Calculated properties

According to LDA, the (100) facet of rutile iridium dioxide (11.4 Å thick film) has an E_surf of 2.75 J/m2.
According to r²SCAN, ordered Sn0.5Si0.5O2 [Pmmm, #47] has an E_form of -2.15 eV per atom.
According to AM05, P_Se (site 3 of 3) in ordered ZnS0.5Se0.5 [P3m1, #156] (16.7% P substitution) (remark: doubtful) has a theoretical maximum bandgap in the neighbourhood of the Fermi energy of 0.633 eV.
At the LDA level, the (100) facet of monoclinic cobalt monogermanide (17.1 Å thick film) shows a work function Φ of 4.35 eV.
According to LDA, a 2D form of ordered Sn0.5Ge0.5Bi2Te4 [C2/m, #12] (layer count 1) has a theoretical direct gap Eg,dir of 0.999 eV.
According to GGA-PBE, Sn substituting for Ti (next to 6 N) in Ti3CN2 [P-3m1] (1 in 12) has a substitution energy E_sub of 6.67 eV.
At the PET-MAD-S 1.6 (machine-learned potential) level, AgCuF4 [P21/c] shows a compression modulus of 23 GPa.
At the PW91 level, In_Al in B1 aluminum nitride (site fraction 1/27) shows a theoretical maximum bandgap in the neighbourhood of the Fermi energy of 4.398 eV and a theoretical HOMO-LUMO energy gap ΔEHL of 4.398 eV. In experiments on undoped AlN (phase not stated), the band gap is 6.2 eV (298 K, second group's measurement, ±0.1 eV, optical absorption).